DFT results

* MnCoAl2, (110) film, about 8 Å thick: GGA-PBEsol magnetization M 0.68 Bohr magnetons per atom
* trigonal Te (P3_121), (0001) slab, thickness t = 21.8 Å: GGA-PBE mean NN distance 2.844 angstrom, height difference between the highest and lowest nuclei in the film 18.93 angstrom, shortest nearest-neighbor distance 2.749 angstrom